According to r²SCAN, Mn3Ni4Sb3 in Imm2 has a density of 8.08 g/cm3, a decomposition energy ΔEd (compound minus competing phases) of 50 meV atom⁻¹, a cohesive energy Ec of 3.89 eV atom⁻¹ and a density of states at the Fermi level of 0.41 per eV per atom. At the r²SCAN level, tetragonal CuLaBaO4 in P4/nmm shows a density of 6.46 g/cm3, a decomposition energy ΔEd (compound minus competing phases) of 48 meV atom⁻¹, a cohesive energy Ec of 5.44 eV atom⁻¹ and a density of states at the Fermi level of 0.08 per eV per atom. At the GGA-PBE level, monoclinic Ta5Ba3N10 in C2/m shows a density of 8.72 g/cm3, a cohesive energy Ec of 6.54 eV atom⁻¹ and a density of states at the Fermi level of 0.24 per eV per atom. According to GGA-PBEsol, BaNiAs in Pnma has a density of 6.39 g/cm3 and a density of states at the Fermi level of 0.81 per eV per atom. According to optB86b-vdW, hexagonal TaBiBr6 in P-6m2 has a density of 4.03 g/cm3, a decomposition energy ΔEd (compound minus competing phases) of 287 meV atom⁻¹ and a density of states at the Fermi level of 0.32 per eV per atom. According to rev-vdW-DF2, α-germanium selenide in Pnma has a density of 5.27 g/cm3 and a decomposition energy ΔEd (compound minus competing phases) of 31 meV atom⁻¹. Experiment gives it a density of 5.6 g/cm³. At the r²SCAN level, tetragonal Au3Sc4BaSb in P4/nmm shows a density of 7.83 g/cm3, a cohesive energy Ec of 4.34 eV atom⁻¹ and a density of states at the Fermi level of 0.54 per eV per atom. According to r²SCAN, TlI in Fm-3m has a density of 6.28 g/cm3, a decomposition energy ΔEd (compound minus competing phases) of -161 meV atom⁻¹ and a cohesive energy Ec of 2.43 eV atom⁻¹. Experiment gives TlI (Cmcm) a cohesive energy of 2.1 eV per atom. Experiment gives TlI (α, rhombic, Cmcm) a density of 7.07 g/cm³ (293 K).